DFT results

revTPSS run on GeSn11 [P31m] finished: N(E) within ~0.4 eV of EF = 0.093 states/eV per atom
HSE06 run on Sn6SSeTe4 [P-3m1], lattice parameters set to Ge6SSeTe4 values (remark: doubtful: the k-points may have missed a band edge, or a crossing of bands) finished: calculated band-gap energy = 0.2 eV
PBEsol run on FeTi5 [C2/m] finished: volume per atom = 15 Å3/atom
HSE03 run on Cu2Y2Cd [P4/mbm], lattice parameters set to MgY2Cu2 values finished: N(E) within ~0.2 eV of EF = 0.847 states/eV per atom
r2SCAN run on Cu3Pt [P4/nmm] finished: density ρ = 12.80 g/cm³, average nearest-neighbor distance = 2.519 Å, cell parameter a = 2.723 Å, lattice constant c = 13.50 Å, Pt-site bond length averaged over the 12 nearest neighbours = 2.724 Å
r2SCAN+rVV10 run on TaWMo2Se8 [P-6m2], +1.5% biaxial strain in the (0001) plane finished: cell parameter a = 3.397 Å, lattice constant c = 25.96 Å, density ρ = 7.605 g/cm³, average nearest-neighbor distance = 2.559 Å, shortest center-to-vertex distance in the Mo coordination polyhedron = 2.550 Å, distance from molybdenum to the furthest atom in its first coordination sphere = 2.551 Å
r2SCAN run on GaZr4Si [I422], at a pressure of 1.5 GPa finished: cell parameter a = 6.633 Å, lattice constant c = 5.356 Å, density ρ = 6.520 g/cm³, average nearest-neighbor distance = 2.788 Å, shortest center-to-vertex distance in the Si coordination polyhedron = 2.678 Å, distance from silicon to the furthest atom in its first coordination sphere = 2.843 Å
B1WC run on ZrSiSe4 [I41/amd] finished: calculated band-gap energy = 1.7 eV
HSE06 run on InAl3N3Sb [Cm] finished: volume per atom = 16 Å3/atom
optB88-vdW run on CaBAsO5 [P3121] finished: calculated band-gap energy = 3.2 eV
vdW-DF2 run on In2AsPO6 [R3m] finished: calculated band-gap energy = 1.9 eV
SevenNet-l3i5 (machine-learned potential) run on CdLi2SiSe3Te [Cm], at a pressure of 0.5 GPa finished: VRH shear modulus G = 11.91 GPa, Hill-averaged Young's modulus = 31.93 GPa, Poisson's ratio from the Hill-averaged bulk and shear moduli = 0.341, vL (polycrystal) = 3.436 km/s, S-wave velocity of the polycrystalline material = 1.688 km/s, θD from the mean sound velocity = 191.1 K
PBEsol run on TaCo3Si5 [I-4m2] finished: C33 = 289.9 GPa, C44 = 91.58 GPa, Poisson's ratio from the Hill-averaged bulk and shear moduli = 0.305, vL (polycrystal) = 6.740 km/s, S-wave velocity of the polycrystalline material = 3.568 km/s, θD from the mean sound velocity = 501.0 K
rev-vdW-DF2 run on MoW2Ge2Si4 [Fmm2] finished: N(E) within ~0.2 eV of EF = 0.138 states/eV per atom
SevenNet-l3i5 (machine-learned potential) run on MoRu2Al6 [Fmmm] finished: formation energy from the elements = -0.6 eV per atom
r2SCAN+rVV10 run on PtCoIrTi [F-43m] (remark: doubtful: it includes the strain energy of another functional's geometry) finished: formation energy from the elements = -0.3 eV per atom
r2SCAN run on ZnAu5Ag4 [P2/m] finished: N(E) within ~0.2 eV of EF = 0.263 states/eV per atom
PBEsol run on Ir3Te2 [R32] finished: formation energy from the elements = 0.2 eV per atom
G0W0+BSE run on Ag2LaNaCl6 [R3], at a pressure of 6 GPa (remark: doubtful) finished: EB of the lowest-lying direct exciton = 0.713 eV, EX (lowest bright state) = 4.550 eV, RI at 589 nm (incl. excitons) = 1.863
evGW@r2SCAN run on SnBaF6 [Fm-3m], -1.6% equibiaxial strain in (111) finished: calculated band-gap energy = 11.8 eV
HSE06 run on AlNaSiTe4 [I-4] finished: density ρ = 3.957 g/cm³, average nearest-neighbor distance = 2.615 Å, cell parameter a = 7.008 Å, lattice constant c = 10.06 Å, Te-site bond length averaged over the 2 nearest neighbours = 2.571 Å
PET-OMat-S (machine-learned potential) run on WMo2Si3C6 [P3m1] finished: volume per atom = 12 Å3/atom
PET-OMat-S (machine-learned potential) run on Ni2Pd2CoMn [P2/m] (remark: without LO-TO splitting) finished: maximum zone-center phonon frequency (no LO-TO splitting) = 266 cm^-1
HSE06 run on ZrMo4N4 [I4/m] (remark: doubtful: it includes the strain energy of another functional's geometry) finished: formation energy from the elements = -0.5 eV per atom
CHGNet 0.3.0+D3(BJ) (machine-learned potential) run on Xe [Im-3m] finished: volume per atom = 70 Å3/atom
MS2 run on SnTe [Pm-3m], at 4 GPa finished: calculated band-gap energy = 0.0 eV [experiment: SnTe (phase not stated): band gap = 0.3 eV (8e+20 carriers per cm³, 4.2 K, p-type, tunnelling)]
PET-MAD-S 1.6 (machine-learned potential) run on Pb3ZnTe4 [R-3m] finished: C11 = 45.39 GPa, C12 = 45.03 GPa, C13 = 31.69 GPa, C33 = 68.48 GPa, C44 = 20.34 GPa
SG4 run on Ge4SeTe3 [Cm] finished: θD from the mean sound velocity = 272.2 K
LDA run on CaMgGe [P-62m] finished: volume per atom = 22 Å3/atom
AM05 run on Ga5Cu2Ti [I4/mmm] finished: calculated band-gap energy = 0.0 eV
PBEsol run on Co4HfSc3 [Pmmm], +1.5% equibiaxial strain in (001) finished: cell parameter a = 3.141 Å, cell length b = 4.426 Å, lattice constant c = 8.611 Å, density ρ = 7.617 g/cm³, average nearest-neighbor distance = 2.647 Å, shortest center-to-vertex distance in the Hf coordination polyhedron = 2.617 Å
PBEsol run on Al3Cu4PtNi2 [P3m1] finished: calculated band-gap energy = 0.0 eV